Calculated properties

formula  space group  method  remark  net magnetic moment [μB per atom]
TlYbZnCl$_{7}$  P$\bar{1}$  r2SCAN  the magnetic order is undecided  0.00